Calculated properties

Calculations on ordered ScOI0.5Br0.5 in C2/m with r2SCAN+rVV10 yield an electron mass within layers of 1.4 m_e, an electron density of states mass of 3.7 m_e, an effective density of conduction states at 300 K of 1.8e+20 per cm³, a distance to the next conduction band of 0.02 eV, a hole mass of 0.73 m_e and a hole mass within layers of 0.49 m_e.
With r2SCAN+U+rVV10, we obtain for Cs2RbMn2Br7 in I4/mmm a hole mass (in the ab plane) of 4.9 m_e and a hole mass (along c) of 4.1 m_e.